Compound  Theory  Remark  Reaction enthalpy at 298 K [eV]
overall reaction MoF6 (g) + 3H2 (g) → Mo (s) + 6HF (g)  ωB97M(2) with measured sublimation enthalpies  the same calculation in ωB97M-V missed its lab check  -0.22